Cl2 on trimethylsilylated α-cristobalite SiO2(101) (2.4 OSiMe3 and 2.4 OH per nm²) (adsorbed without dissociation, 0.61/nm²) was studied in r²SCAN+rVV10 (remark: not checked against measurements; distant slab atoms move, so it may depend on the cell's size; one of several forms of this termination; at best metastable, as a reacted form is lower in r2SCAN+rVV10), where its adsorption energy (negative if bound) equals -0.39 eV.

adsorbed CH4 on hydroxylated anatase-TiO2(001), 4.7 terminal OH/nm² (adsorbed without dissociation, 0.78/nm²) was studied in RPBE-D3//r²SCAN+rVV10 (remark: not checked against measurements; the real surface's reconstruction is left out), where its adsorption energy (negative if bound) equals -0.21 eV.